{"compound": "hexagonal N1 Ti3 Zn1", "space_group": "P6_3/mmc, no. 194", "method": "TASK", "density of electronic states g(E) within roughly 0.4 eV on either side of the Fermi level [states/eV per atom]": 0.387}